Simulation summary

| Compound | Space group | Case | Method | Remark | n | n_max − n_min | lab value |
|---|---|---|---|---|---|---|---|
| antifluorite Mg2Sn | Fm-3m | on the r2SCAN+rVV10 structure | DFT (r2SCAN) | of the electrons alone, at long wavelengths | 3.88 | 0.000 | refractive index 4.2 (at 550 nm, approximate value) |
| thenardite (Na2SO4) | Fddd | on the r2SCAN structure | r²SCAN with independent particles and G0W0's gap, at long wavelengths | - | 1.46 | 0.0103 | refractive index 1.464 (298 K), size of the birefringence 0.013 (thenardite) |